Computed values

Substitutional Mg on the Ga site in Ga$_2$O$_6$Sr$_3$ in I4/mmm was studied in r2SCAN, against HSE06's band edges, where its acceptor transition level relative to the valence band maximum equals 0.60 eV and its ionisation energy of the defect's deepest level with respect to the closer band edge equals 0.60 eV.
InGeS3 in P-31m was studied in DD-r2SCANH with spin-orbit coupling, where its offset of the lowest direct gap above the band gap computed with DD-r²SCANH equals 0.72 eV.
Within r2SCAN+rVV10, Er$_4$GeSe$_3$ in I4/mmm (remark: 90% if the elements aren't told apart) is found to have a fraction of the Wulff shape covered by the predominant {hkl} family of 59 %.
KSbP2Se6 in P21 was studied in r2SCAN+rVV10, where its ρ$_{calc}$ equals 4.21 g/cm^3, its decomposition energy (negative if stable) equals -26 meV per atom and its E$_{coh}$ equals 3.15 eV per atom.